Relaxed structures from a DFT study of Al(CH3)2 adsorbed on Al-terminated RuAl(100) precovered with 14.9 F per nm²

They can include metastable forms and reference structures, such as a clean host or a free molecule. Learned potentials proposed many of the starting structures, and made any amorphous part.

A slab (Al49C2F16H6Ru36), relaxed in rev-vdW-DF2 with the first 48 atoms held:
109
Lattice="10.7907 0 0 -4.1503 9.9606 0 0 0 27.5" pbc="T T F"
Al 0 0 6
Al 4.15 0.83 6
Al 8.3 1.66 6
Al 1.66 2.49 6
Al 5.81 3.32 6
Al -0.83 4.15 6
Al 3.32 4.98 6
Al 7.471 5.81 6
Al 0.83 6.64 6
Al 4.98 7.471 6
Al -1.66 8.3 6
Al 2.49 9.131 6
Ru 2.075 0.415 7.496
Ru 6.225 1.245 7.496
Ru -0.415 2.075 7.496
Ru 3.735 2.905 7.496
Ru 7.886 3.735 7.496
Ru 1.245 4.565 7.496
Ru 5.395 5.395 7.496
Ru -1.245 6.225 7.496
Ru 2.905 7.056 7.496
Ru 7.055 7.886 7.496
Ru 0.415 8.716 7.496
Ru 4.565 9.546 7.496
Al 0 0 8.993
Al 4.15 0.83 8.993
Al 8.3 1.66 8.993
Al 1.66 2.49 8.993
Al 5.81 3.32 8.993
Al -0.83 4.15 8.993
Al 3.32 4.98 8.993
Al 7.471 5.81 8.993
Al 0.83 6.64 8.993
Al 4.98 7.471 8.993
Al -1.66 8.3 8.993
Al 2.49 9.131 8.993
Ru 2.075 0.415 10.489
Ru 6.225 1.245 10.489
Ru -0.415 2.075 10.489
Ru 3.735 2.905 10.489
Ru 7.886 3.735 10.489
Ru 1.245 4.565 10.489
Ru 5.395 5.395 10.489
Ru -1.245 6.225 10.489
Ru 2.905 7.056 10.489
Ru 7.055 7.886 10.489
Ru 0.415 8.716 10.489
Ru 4.565 9.546 10.489
Al 0 0 11.9
Al 8.293 1.653 11.942
Al 5.806 3.311 11.942
Al 3.32 4.98 11.9
Al 0.834 6.65 11.942
Al -1.653 8.308 11.942
Al 4.136 0.839 12.03
Al 1.692 2.469 12.021
Al -0.783 4.119 12.003
Al 7.423 5.842 12.003
Al 4.949 7.491 12.021
Al 2.504 9.121 12.03
Ru 7.877 3.722 13.398
Ru -1.236 6.238 13.398
Ru 1.988 0.315 13.536
Ru 6.262 1.301 13.498
Ru -0.428 1.964 13.461
Ru 3.794 3.023 13.536
Ru 1.342 4.62 13.461
Ru 5.298 5.341 13.461
Ru 2.846 6.936 13.536
Ru 7.068 7.996 13.461
Ru 0.378 8.66 13.498
Ru 4.653 9.646 13.536
Al 4.132 0.842 14.829
Al 2.509 9.119 14.828
Al -0.814 4.139 14.875
Al 7.454 5.821 14.874
Al 1.658 2.492 14.975
Al 4.983 7.469 14.975
Al 8.359 1.802 15.244
Al 5.919 3.429 15.243
Al 0.722 6.532 15.243
Al -1.719 8.159 15.243
Al 0 0 15.679
Al 3.319 4.981 15.679
F 9.195 3.172 16.203
F 6.862 4.728 16.202
F -0.222 5.234 16.202
F -2.554 6.788 16.202
F 0.785 1.568 16.32
F 6.837 2.163 16.253
F 2.174 3.653 16.32
F 4.466 6.307 16.32
F -0.197 7.797 16.252
F 5.856 8.392 16.32
F 9.215 0.71 16.443
F 4.581 3.799 16.441
F 2.058 6.162 16.443
F -2.574 9.25 16.442
F 4.301 0.726 16.643
F 2.342 9.232 16.642
Al 1.246 9.958 17.991
H 7.405 1.446 18.742
H 5.926 2.413 18.745
H 0.719 7.539 18.737
H -0.761 8.505 18.74
C 6.326 1.41 18.959
C 0.318 8.541 18.956
H 6.215 1.237 20.041
H 0.431 8.71 20.038

A slab (Al49C2F16H6Ru36), relaxed in rev-vdW-DF2 with the first 48 atoms held:
109
Lattice="10.7907 0 0 -4.1503 9.9606 0 0 0 27.5" pbc="T T F"
Al 0 0 6
Al 4.15 0.83 6
Al 8.3 1.66 6
Al 1.66 2.49 6
Al 5.81 3.32 6
Al -0.83 4.15 6
Al 3.32 4.98 6
Al 7.471 5.81 6
Al 0.83 6.64 6
Al 4.98 7.471 6
Al -1.66 8.3 6
Al 2.49 9.131 6
Ru 2.075 0.415 7.496
Ru 6.225 1.245 7.496
Ru -0.415 2.075 7.496
Ru 3.735 2.905 7.496
Ru 7.886 3.735 7.496
Ru 1.245 4.565 7.496
Ru 5.395 5.395 7.496
Ru -1.245 6.225 7.496
Ru 2.905 7.056 7.496
Ru 7.055 7.886 7.496
Ru 0.415 8.716 7.496
Ru 4.565 9.546 7.496
Al 0 0 8.993
Al 4.15 0.83 8.993
Al 8.3 1.66 8.993
Al 1.66 2.49 8.993
Al 5.81 3.32 8.993
Al -0.83 4.15 8.993
Al 3.32 4.98 8.993
Al 7.471 5.81 8.993
Al 0.83 6.64 8.993
Al 4.98 7.471 8.993
Al -1.66 8.3 8.993
Al 2.49 9.131 8.993
Ru 2.075 0.415 10.489
Ru 6.225 1.245 10.489
Ru -0.415 2.075 10.489
Ru 3.735 2.905 10.489
Ru 7.886 3.735 10.489
Ru 1.245 4.565 10.489
Ru 5.395 5.395 10.489
Ru -1.245 6.225 10.489
Ru 2.905 7.056 10.489
Ru 7.055 7.886 10.489
Ru 0.415 8.716 10.489
Ru 4.565 9.546 10.489
Al 1.696 2.498 11.943
Al -0.875 4.194 11.925
Al 0.009 0.076 12.006
Al 4.237 0.826 11.995
Al 8.358 1.66 11.978
Al 5.842 3.284 11.99
Al 3.281 4.948 11.993
Al 7.446 5.802 11.997
Al 0.802 6.599 11.978
Al 4.926 7.452 11.974
Al -1.694 8.313 11.988
Al 2.498 9.121 11.979
Ru 5.363 5.377 13.446
Ru 6.937 7.966 13.44
Ru 0.412 8.669 13.448
Ru 2.147 0.464 13.456
Ru -0.332 2.262 13.475
Ru 3.76 2.872 13.48
Ru 7.926 3.686 13.522
Ru 1.129 4.488 13.506
Ru -1.292 6.242 13.467
Ru 2.824 7.011 13.46
Ru 4.581 9.508 13.501
Ru 6.43 1.183 13.563
Al 5.813 3.322 14.859
Al 4.381 0.731 14.99
Al 3.244 4.904 14.977
Al 7.329 5.902 14.958
Al -1.767 8.366 14.959
Al 0.258 0.255 15.173
Al 4.808 7.201 15.246
Al -1.141 4.429 15.322
Al 0.505 6.69 15.255
Al 2.401 8.845 15.255
Al 8.434 1.725 15.353
Al 2.182 2.363 15.379
F 9.552 0.451 16.15
F 6.298 6.865 16.238
F -2.968 9.046 16.237
F 0.903 1.635 16.342
F 9.462 2.982 16.339
F 2.467 3.864 16.341
F 8.294 5.266 16.347
F 3.973 5.887 16.308
F 1.711 7.413 16.342
F -0.787 7.689 16.302
F 3.923 8.463 16.254
F 1.362 9.915 16.297
F 3.44 1.402 16.387
F 0.124 5.246 16.35
F 5.726 3.436 16.66
F 7.472 1.617 16.924
Al 6.521 2.614 18.153
H 5.04 0.536 18.659
H 8.727 3.839 18.743
H 7.35 4.941 18.863
H 4.198 2.043 19.044
C 7.673 3.904 19.048
C 5.181 1.544 19.072
H 5.452 1.437 20.134
H 7.634 3.743 20.137

A slab (Al49C2F16H6Ru36), relaxed in rev-vdW-DF2 with the first 48 atoms held:
109
Lattice="10.7907 0 0 -4.1503 9.9606 0 0 0 27.5" pbc="T T F"
Al 0 0 6
Al 4.15 0.83 6
Al 8.3 1.66 6
Al 1.66 2.49 6
Al 5.81 3.32 6
Al -0.83 4.15 6
Al 3.32 4.98 6
Al 7.471 5.81 6
Al 0.83 6.64 6
Al 4.98 7.471 6
Al -1.66 8.3 6
Al 2.49 9.131 6
Ru 2.075 0.415 7.496
Ru 6.225 1.245 7.496
Ru -0.415 2.075 7.496
Ru 3.735 2.905 7.496
Ru 7.886 3.735 7.496
Ru 1.245 4.565 7.496
Ru 5.395 5.395 7.496
Ru -1.245 6.225 7.496
Ru 2.905 7.056 7.496
Ru 7.055 7.886 7.496
Ru 0.415 8.716 7.496
Ru 4.565 9.546 7.496
Al 0 0 8.993
Al 4.15 0.83 8.993
Al 8.3 1.66 8.993
Al 1.66 2.49 8.993
Al 5.81 3.32 8.993
Al -0.83 4.15 8.993
Al 3.32 4.98 8.993
Al 7.471 5.81 8.993
Al 0.83 6.64 8.993
Al 4.98 7.471 8.993
Al -1.66 8.3 8.993
Al 2.49 9.131 8.993
Ru 2.075 0.415 10.489
Ru 6.225 1.245 10.489
Ru -0.415 2.075 10.489
Ru 3.735 2.905 10.489
Ru 7.886 3.735 10.489
Ru 1.245 4.565 10.489
Ru 5.395 5.395 10.489
Ru -1.245 6.225 10.489
Ru 2.905 7.056 10.489
Ru 7.055 7.886 10.489
Ru 0.415 8.716 10.489
Ru 4.565 9.546 10.489
Al -0.851 4.147 11.912
Al 0.803 6.667 11.913
Al 0.016 0.044 11.985
Al 4.177 0.821 11.981
Al 8.327 1.645 11.992
Al 1.662 2.547 11.984
Al 5.833 3.284 12.002
Al 3.297 4.966 11.992
Al 7.498 5.78 11.991
Al 4.92 7.432 11.975
Al -1.644 8.314 12.037
Al 2.502 9.131 11.957
Ru -0.407 2.151 13.445
Ru 5.395 5.375 13.432
Ru 6.986 7.873 13.398
Ru 4.583 9.482 13.449
Ru 2.076 0.516 13.502
Ru 6.311 1.197 13.506
Ru 3.72 2.884 13.5
Ru 7.98 3.703 13.527
Ru 1.129 4.711 13.457
Ru -1.183 6.143 13.522
Ru 2.794 7.046 13.494
Ru 0.502 8.694 13.507
Al 4.221 0.798 14.869
Al 5.815 3.318 14.87
Al -1.783 8.394 14.926
Al -4.097 9.917 14.942
Al 3.306 4.922 14.963
Al 7.396 5.859 15
Al 4.91 7.164 15.218
Al 8.36 1.546 15.262
Al 1.852 2.502 15.292
Al 2.662 9.044 15.278
Al 0.556 6.928 15.411
Al -1.124 4.336 15.624
F 0.195 3.076 15.846
F 9.789 0.702 16.197
F -3.051 9.053 16.18
F 7.138 0.608 16.315
F 2.533 3.92 16.269
F 3.949 5.949 16.288
F 6.351 6.753 16.258
F -0.826 7.808 16.339
F 4.187 8.427 16.252
F 8.66 2.936 16.406
F 0.182 5.471 16.441
F 1.705 7.935 16.442
F 8.411 5.376 16.456
F 5.812 3.406 16.553
F 4.297 0.711 16.665
F 1.927 1.581 16.88
Al 3.203 1.113 18.141
H 4.173 3.504 18.366
H -2.225 8.848 18.537
C 3.822 2.715 19.044
C -1.411 9.403 19.024
H -0.54 8.728 19.073
H 4.65 2.476 19.729
H 3.011 3.134 19.663
H -1.717 9.601 20.064

A slab (Al48F16Ru36), relaxed in rev-vdW-DF2 with the first 48 atoms held:
100
Lattice="10.7907 0 0 -4.1503 9.9606 0 0 0 27.5" pbc="T T F"
Al 0 0 6
Al 4.15 0.83 6
Al 8.3 1.66 6
Al 1.66 2.49 6
Al 5.81 3.32 6
Al -0.83 4.15 6
Al 3.32 4.98 6
Al 7.471 5.81 6
Al 0.83 6.64 6
Al 4.98 7.471 6
Al -1.66 8.3 6
Al 2.49 9.131 6
Ru 2.075 0.415 7.496
Ru 6.225 1.245 7.496
Ru -0.415 2.075 7.496
Ru 3.735 2.905 7.496
Ru 7.886 3.735 7.496
Ru 1.245 4.565 7.496
Ru 5.395 5.395 7.496
Ru -1.245 6.225 7.496
Ru 2.905 7.056 7.496
Ru 7.055 7.886 7.496
Ru 0.415 8.716 7.496
Ru 4.565 9.546 7.496
Al 0 0 8.993
Al 4.15 0.83 8.993
Al 8.3 1.66 8.993
Al 1.66 2.49 8.993
Al 5.81 3.32 8.993
Al -0.83 4.15 8.993
Al 3.32 4.98 8.993
Al 7.471 5.81 8.993
Al 0.83 6.64 8.993
Al 4.98 7.471 8.993
Al -1.66 8.3 8.993
Al 2.49 9.131 8.993
Ru 2.075 0.415 10.489
Ru 6.225 1.245 10.489
Ru -0.415 2.075 10.489
Ru 3.735 2.905 10.489
Ru 7.886 3.735 10.489
Ru 1.245 4.565 10.489
Ru 5.395 5.395 10.489
Ru -1.245 6.225 10.489
Ru 2.905 7.056 10.489
Ru 7.055 7.886 10.489
Ru 0.415 8.716 10.489
Ru 4.565 9.546 10.489
Al 0 0 11.88
Al 8.291 1.658 11.929
Al 5.812 3.311 11.929
Al 3.32 4.98 11.88
Al 0.829 6.65 11.929
Al -1.651 8.303 11.929
Al 4.139 0.838 12.041
Al 1.684 2.474 12.023
Al -0.789 4.123 12.013
Al 7.43 5.837 12.013
Al 4.956 7.487 12.023
Al 2.502 9.123 12.041
Ru 7.865 3.704 13.411
Ru -1.225 6.256 13.41
Ru 1.968 0.298 13.512
Ru 6.274 1.319 13.507
Ru -0.442 1.949 13.462
Ru 3.802 3.049 13.512
Ru 1.351 4.639 13.463
Ru 5.289 5.322 13.462
Ru 2.838 6.911 13.512
Ru 7.082 8.012 13.462
Ru 0.366 8.642 13.507
Ru 4.673 9.663 13.512
Al 4.131 0.843 14.837
Al 2.51 9.118 14.835
Al -0.809 4.136 14.86
Al 7.449 5.824 14.86
Al 1.677 2.479 14.967
Al 4.964 7.481 14.967
Al 8.32 1.77 15.32
Al 5.905 3.38 15.32
Al 0.736 6.58 15.319
Al -1.68 8.191 15.319
Al 0 0 15.721
Al 3.319 4.981 15.721
F 9.188 3.173 16.185
F 6.866 4.721 16.184
F -0.226 5.24 16.184
F -2.547 6.787 16.184
F 0.786 1.575 16.297
F 6.833 2.157 16.348
F 2.168 3.648 16.297
F 4.473 6.312 16.297
F -0.193 7.804 16.347
F 5.854 8.384 16.297
F 9.242 0.711 16.473
F 3.998 0.93 16.512
F 4.571 3.824 16.471
F 2.068 6.137 16.473
F 2.644 9.028 16.51
F -2.601 9.25 16.472
